First-principles data

r²SCAN on r²SCAN+rVV10 geometries predicts that tellurium-doped 2H-WSe2 (P63/mmc) at a doping level of 3.2×10²⁰ atoms/cm³ (1% Se-site substitution) (bulk layered crystal, periodic array of neutral dopants, at the undoped r2SCAN+rVV10 lattice, no spin-orbit coupling) (remark: not checked against measurements) has an energy of the electron valley a fraction 0.25 from K toward H, referenced to the CBM, undoped host of 0.255 eV, a change on doping in the energy of the conduction valley at 0.25 of the way from K to H relative to the band edge of 0.006 eV, a depth of the K hole valley below the top of the valence band in the undoped host of 0.225 eV and a doped-minus-undoped depth of the valence valley at K below the valence band edge of -0.005 eV.